1. SnTl$_2$TeSe$_4$ [I4/mcm]: HSE06 hybrid DFT theoretical band gap 0.69 eV
2. Cu$_2$SiS$_3$ [Cmc2$_1$]: AMSET without the carriers' screening of phonons (r2SCAN's bands fitted to HSE06's, with spin-orbit coupling) mobility of holes at 600 K by AMSET 34 cm²/(V s), peak power factor with holes at 600 K by AMSET 13.9 μW/(cm K²), Seebeck coefficient with 10¹⁹ holes per cm³ at 600 K by AMSET 409 μV/K, peak figure of merit with holes at 600 K for an assumed lattice 0.61, mobility of holes at 600 K by AMSET along the second-best axis 33 cm²/(V s), rate at which polar phonons scatter holes in the pure crystal at 600 K 54.7 per ps
3. NiIrO4 [Cmmm]: r2SCAN+U density 8.41 g/cm³, energy above competing phases -5 meV/atom, states at Fermi level 0.25 per eV per atom
4. In$_4$CdP$_4$Se [R3m]: G₀W₀@HSE06 with spin-orbit coupling inversion energy by G0W0 (negative if inverted) 1.39 eV
5. cubic hafnium dioxide: r2SCAN meta-GGA bulk modulus 271 GPa; vs observed: HfO2 (PbCl2 type, Pnma): bulk modulus 340 GPa
6. tetraphosphorus trisulfide [Pnma]: HSE06+D3 volume 22.8 Å³ per atom
7. tsumoite (bismuth monotelluride): r2SCAN+rVV10 highest plasma frequency of any direction 0.39 eV
8. chalcopyrite silver aluminum diselenide: PBEsol, with HSE06's band energies acoustic phonons' share of the electrons' resistance, to the nearest 5% 5 %, momentum relaxation time of electrons 61 fs, electron mobility from full matrix elements, along the best axis 650 cm²/(V s), size of the Seebeck coefficient with 10¹⁸ electrons per cm³, by that model 240 μV/K, electrons' density-of-states mass on HSE06's bands 0.17 mₑ, electron mobility in the basal plane, where the crystal is tetragonal, trigonal or hexagonal 580 cm²/(V s)
9. tetragonal trinickel phosphide: r2SCAN meta-GGA highest vibration at Γ, without the longitudinal shift 423 cm⁻¹, lowest optical vibration 99 cm⁻¹, root-mean-square frequency of the vibrations 246.5 cm⁻¹
10. corundum-type Ta$_2$Mg$_4$O$_9$ [P-3c1], temperature: 300: HSE06 hybrid DFT lattice thermal conductivity along c at 300 K by the Boltzmann equation in HSE06 7.93 W/(m K)
11. HgCuTeI [Pmma]: r2SCAN meta-GGA magnetic moment 0.00 μB per atom
12. CdHg$_2$MgS$_4$ [I-42m]: r2SCAN+rVV10 volume 24.6 Å³ per atom